Ag at the Σ7 (0001) twist grain boundary in hcp Ru, substituting for Ru 1.1 Å from the boundary plane, one solute atom per 1.33 nm²
functional: r²SCAN
remark: this method missed its lab check
segregation energy from a substitutional site in bulk Ru (negative if bound): -0.63 eV